First-principles data

Compound & Symmetry & System & Functional & Remark & Quadrupole coupling eQVzz/h of ⁹¹Zr [MHz] & Field-gradient asymmetry η \\
\hline
monoclinic ZrO2 & P21/c & Ti on Zr's site next to interstitial O, charge -1, spin 1/2, about C1 symmetry, nucleus: Zr with 7 O at 2.06 to 2.28 Å, 3.2 Å from the atom with the most spin & HSE06 & this charge is never the stable one; the sign means little, as η is near 1 & -20.0 & 0.95 \\